{"compound": "Sr2CaO3", "space_group": "Fddd", "method": "r2SCAN", "Pugh ratio (K/G)": 1.54, "longitudinal speed of sound [km/s]": 6.39, "transverse sound velocity [km/s]": 3.77, "vm [km/s]": 4.18, "Debye temperature (ΘD) [K]": 493, "κph,min [W m⁻¹ K⁻¹]": 1.2}
{"compound": "Mn2NiAuN", "space_group": "P4/mmm", "method": "r2SCAN", "Mn spin moment magnitude (with SOC) [μB]": 3.34}
{"compound": "SrLa₃Co", "space_group": "Cmmm, no. 65", "method": "r2SCAN", "enthalpy of formation [eV per atom]": 0.1}
{"compound": "Sr₈Sb₅Te", "space_group": "I4̄, no. 82", "method": "r2SCAN+rVV10", "Sb 5s electron count per atom (filled states)": 1.8, "band center ε_5s − EF of occupied Sb states [eV]": -7.90, "Sb 5p electron count per atom (filled states)": 4.9, "band center ε_5p − EF of occupied Sb states [eV]": -0.97, "Te 5s electron count per atom (filled states)": 1.8, "band center ε_5s − EF of occupied Te states [eV]": -10.74}